{"compound": "4H-SiC", "system": "missing carbon atom (VC), 4H polytype, charge -1, spin 1/2, on the quasi-cubic site of C, about Cs symmetry, nucleus: C with 4 Si at 1.88 to 1.89 Å, 4.79 Å from the atom with the most spin, mean of 2 alike", "method": "PBEsol on HSE06 geometries", "isotropic ¹³C hyperfine coupling constant [MHz]": 7.21, "dipolar part of the ¹³C hyperfine interaction, (A∥ − A_iso)/2 [MHz]": 1.24, "atomic spin population (Voronoi partitioning) [electrons]": 0.013}